First-principles data

At the r²SCAN (VASP) level, Sb on Al's site at the intrinsic stacking fault on (111) in AlN (space group F-43m) (charge 0, relative to its site in the bulk) (remark: not checked against measurements) shows a site energy at 0.3 Å from the fault center toward the cation face (hexagonal stacking) of 0.442 eV, a segregation energy E_seg (negative if favourable) in locally hexagonal stacking, 2.2 Å from the fault centre on the anion-face side of 0.158 eV, an E_seg (cubic stacking, 2.8 Å from the fault midplane toward the cation face) of 0.153 eV, a site energy at 4.7 Å from the fault center toward the anion face (cubic stacking) of 0.018 eV and a site energy at 12.3 Å from the fault center toward the anion face (cubic stacking) of -0.002 eV.
At the r2SCAN level, C trapped at a vacancy of Mo in MoN (space group Pnma) (C next to 1 N, host N displaced off the lattice sites) shows a nearest C–N separation of 1.31 angstrom, an off-center displacement of C from the vacancy at the nearest ideal N site of 0.14 angstrom and a d(C–nearest vacant Mo site) of 2.3 angstrom.
According to CCSD(T)//ωB97X-D3(BJ), the reaction of GeCl4 with Si2Cl6 to form GeCl3SiCl3 and SiCl4 in the gas phase (remark: not checked against measurements) has a reaction enthalpy ΔHr (298 K) of -44.7 kJ/mol.
According to DD-PBE0 on HSE06 geometries, a Re_Si center in quartz (silica) (space group #154) (charge +2, spin 1/2, about C2 symmetry, nucleus: Si with 4 O at 1.58 to 1.72 Å, 3.27 Å from the atom with the most spin, mean of 2 alike) (remark: the isotropic part lacks core polarization) has a ²⁹Si isotropic hf coupling (Axx + Ayy + Azz)/3 of -10.3 MHz and an axial spin-dipolar term b of the ²⁹Si A-tensor (A∥ = a_iso + 2b) of -1.44 MHz.
At the r²SCAN + T-matrix level, Li on In's site in zinc-blende InAs (space group F-43m) (charge -2) (remark: not checked against measurements; the defect's scattering is probably a little low; a charged defect's resonance can depend on the cell's size; the change in the bonds probably reaches beyond the atoms calculated; the host's gap nearly or wholly closes in this functional) shows a lowest resonant phonon-scattering frequency, sharp or broad, from the scattering phase shifts of 2.3 THz.
According to r²SCAN-D4//ωB97X-D3(BJ), the gas-phase reaction (C5H5)Rh(CH2CHCHCH2) + HCl → Rh(CH2CHCHCH2)Cl + cyclopentadiene (remark: the same calculation in ωB97M-V missed its lab check on activation energies; the saddle lies below the separated products; part of the path wasn't followed, so the barrier may be higher) has an enthalpy barrier at 298 K with respect to the free reactants on the singlet potential energy surface of 80.8 kJ/mol.
According to r2SCAN, a Ga atom (neighbours O at 1.78, 1.93 and 2.11 Å; nearest metal Ga at 2.99 Å; 2.85 Å from the defect) with the most spin in its sphere at an O vacancy holding one H (charge 0; as H on metal; the missing O was bonded to 1 In and 2 Ga; nearest metals Ga at 1.7 Å, In at 2.2 Å, Ga at 2.9 Å, Ga at 3.2 Å and Ga at 3.6 Å) in non-crystalline In–Ga–Zn oxide with [In]:[Ga]:[Zn] = 1:4:1 (remark: not checked against measurements; a learned potential made the glass; it may ionize in a larger cell; this method's Ga and In couplings were 30 to 70% too small in two measured radicals; the isotropic part lacks core polarization; this form is never the stable one in HSE06) has an isotropic hyperfine coupling a_iso of gallium-69 of 3105 MHz, a smallest-magnitude principal value of the ⁶⁹Ga hyperfine tensor of 3052 MHz, a principal ⁶⁹Ga hyperfine coupling constant of intermediate magnitude of 3056 MHz and a principal ⁶⁹Ga HFCC (largest in magnitude) of 3208 MHz.
At the PBE0-D3(BJ)/SMD//B3LYP-D4 level, the aqueous reaction of HCl with Zr(OH)3-NHZr(OH)3 (a model cluster for the oxidised surface of zirconium nitride) that breaks the Zr–N bond (pathway with the new ligand coordinating to the metal first, 3 additional explicit waters, preformed etchant complex at 1 mol/L) (remark: this method missed its lab check; the change with temperature is unreliable; the metal has fewer neighbors than in many solids, so may react far more easily than its film; the metal may hold too few waters; ωB97M-V's barriers on metals are below measured ones; forms with a further bridge, which can be much lower, were left out) shows a base-10 logarithm of the per-bond Eyring rate in s⁻¹ at 80 °C and a pre-associated etchant concentration of 1 mol L⁻¹ of 6.7.
At the r²SCAN+rVV10 level, an N atom (bonded to 2 C and Si, and to Zn of the surface) of intact adsorbed SiMe2(NMe2)2 on fluorinated wurtzite-phase ZnO(10-10) carrying 11.9 F/nm² (coverage = 0.75/nm2) (remark: the surface is metastable, as it has a lower form; a bond of the surface opens) shows an interatomic distance between bonded N and C atoms of 1.48 angstrom, an interatomic distance between bonded N and Si atoms of 1.79 angstrom, a bond length between adsorbate N and surface Zn of 2.10 angstrom and a z coordinate relative to the highest non-hydrogen atom of the slab without adsorbate of 1.7 angstrom.
According to HSE06, a S_O center in β-gallium oxide (at the O site with 3 Ga neighbors (average distance 1.91 Å), spin moment 1 μB in the +3 charge state and 0 μB in the +2 charge state) (remark: one charge is never the lowest (negative U); the host also self-traps holes; such energies were too low in their lab check) has a vertical photoionization energy for hole emission from charge state +3 of 1.76 eV.
At the r²SCAN on r²SCAN+rVV10 geometries level, an O atom (bonded to C and Hf) of intact adsorbed Hf(OMe)4 on TiO2(001) (anatase, hydroxylated, terminal OH at 4.7 nm⁻²) (coverage = 0.78/nm2) (remark: the real surface's full reconstruction is left out) shows an O Bader charge (ground state) of -1.21 e, an O Bader charge (core-hole state, incl. hole charge) of -0.70 e and a ΔN_Bader of the adsorbate (core-hole state minus ground state, overestimates charge transfer) of 0.26.
According to r2SCAN, a Zn atom (bonded to 5 O; to 4 O without the defect; 3.48 Å from the defect) at an O vacancy (charge 0; the missing O was bonded to 2 Ga and 1 Zn; nearest metals Zn at 1.5 Å, Ga at 1.6 Å, Ga at 2.5 Å, Zn at 3.0 Å and Ga at 3.3 Å) in amorphous Ga-Zn oxide (Ga:Zn = 1:1) (remark: such values missed their lab check; a learned potential made the glass) has a nuclear quadrupole coupling constant C_Q of ⁶⁷Zn of -26.5 MHz and a quadrupolar asymmetry parameter ηQ of 0.40.